DFT results

According to PET-OMat-S (machine-learned potential), As1 B2 P1 (space group P-4m2) (under biaxial strain of -1.5% in the (100) plane) has a strain energy E_s of 6.577 meV/atom and a mean biaxial stress (tension positive) of -5.596 GPa.
According to PBEsol, Al1 Au1 Hf1 (space group F-43m) (biaxially strained by +1% in the (001) plane, cell otherwise fixed) has a strain energy E_s of 3.372 meV/atom and a mean biaxial stress (tension positive) of 2.873 GPa.
At the LDA level, Si2 Sn1 (space group I-4m2) (under biaxial strain of +1% in the (001) plane) shows a strain energy E_s of 1.838 meV/atom and a mean biaxial stress (tension positive) of 1.197 GPa.
According to vdW-DF3-opt2, β-Si3N4 (space group P63/m) ([0001], [11-20] shear strain component = +1.12%) has a strain energy E_s of 0.401 meV/atom and a shear stress component of 1.085 GPa.
According to PBEsol, rhombohedral ScCuO2 (under biaxial strain of +1.5% in the (11-20) plane) has a strain energy E_s of 5.851 meV/atom and a mean biaxial stress (tension positive) of 4.918 GPa.
At the SevenNet-l3i5 (machine-learned potential) level, Al2 Cu1 Ni1 Ru1 (space group I4mm) (uniaxial strain ε = +1.2% along [110]) shows a strain energy E_s of 1.144 meV/atom and a uniaxial tensile stress (negative in compression) of 2.405 GPa.
According to LDA, Al2 Mg1 Se4 (space group I-42m) (under biaxial strain of +3% in the (001) plane) has a strain energy E_s of 10.11 meV/atom and a mean biaxial stress (tension positive) of 2.205 GPa.
According to MACE-MPA-0 (machine-learned potential), Ge1 O4 Rh1 (space group Cmmm) (uniaxial strain ε = +1% along [010]) has a strain energy E_s of 1.068 meV/atom and a uniaxial tensile stress (negative in compression) of 3.265 GPa.
At the CHGNet 0.3.0 (machine-learned potential) level, delta′-NbN (+1.5% axial strain along [1-100] at fixed cross-section) shows a strain energy E_s of 1.690 meV/atom and a uniaxial tensile stress (negative in compression) of 3.419 GPa.
According to SevenNet-l3i5 (machine-learned potential), fluorite CaF2 ([110], [001] shear strain component = +3.38%) has a strain energy E_s of 1.406 meV/atom and a shear stress component of 0.955 GPa.
According to PBEsol, Ba1 I1 Lu1 O6 (space group P312) (under biaxial strain of +3% in the (0001) plane) has a strain energy E_s of 18.84 meV/atom and a mean biaxial stress (tension positive) of 6.085 GPa.
At the r²SCAN+rVV10 level, ScAl2CNO (space group R-3m) (-1.5% uniaxial strain along [11-20]) shows a strain energy E_s of 2.754 meV/atom and a uniaxial tensile stress (negative in compression) of -5.355 GPa.